[PBE+U] trigonal InNiNaF6 (#150): largest spin moment on one atom = 1.850 μB